[DFT (r2SCAN)] orthorhombic B3FeHf in Cmcm: calculated electronic band gap Eg with SOC included = 0.00 eV
[hybrid DFT (HSE06)] orthorhombic Bi2CoO6 in Pnnm: calculated electronic band gap Eg with SOC included = 0.00 eV
[hybrid DFT (HSE06)] tetragonal InPPd5 in P4/mmm: calculated electronic band gap Eg with SOC included = 0.00 eV
[DFT (r2SCAN)] monoclinic Au4Ge2Y3 in C2/m: calculated electronic band gap Eg with SOC included = 0.00 eV
[DFT (r2SCAN)] cubic AlFe2Hf in Fm-3m: calculated electronic band gap Eg with SOC included = 0.00 eV
[hybrid DFT (HSE06)] tetragonal MgPt3Sb4Sr2 in P-4m2: calculated electronic band gap Eg with SOC included = 0.00 eV
[DFT (r2SCAN)] tetragonal Ge3IrNi12 in P4/mmm: calculated electronic band gap Eg with SOC included = 0.00 eV
[DFT (r2SCAN)] tetragonal AcFeN5Th2 in I4/mcm: calculated electronic band gap Eg with SOC included = 0.00 eV
[hybrid DFT (HSE06)] monoclinic HKPo in Pm: calculated electronic band gap Eg with SOC included = 0.00 eV
[r²SCAN+rVV10] tetragonal Ba5I4In in I4/m: calculated electronic band gap Eg with SOC included = 0.00 eV
[DFT (r2SCAN)] trigonal Ba3P2Pd9Sb in P-3m1: calculated electronic band gap Eg with SOC included = 0.00 eV
[DFT (r2SCAN)] triclinic Cu5Pd4Ta in P-1: calculated electronic band gap Eg with SOC included = 0.00 eV
[DFT (r2SCAN)] orthorhombic La3Ru2Sn2 in Immm: calculated electronic band gap Eg with SOC included = 0.00 eV
[DFT (r2SCAN)] tetragonal FePt3Rh12 in P4/mmm: calculated electronic band gap Eg with SOC included = 0.00 eV
[DFT (r2SCAN)] orthorhombic Hf3Ir2Zn in Cmmm: calculated electronic band gap Eg with SOC included = 0.00 eV
[r²SCAN+U] Ba4CaU3O12 in C2/m: calculated electronic band gap Eg with SOC included = 0.31 eV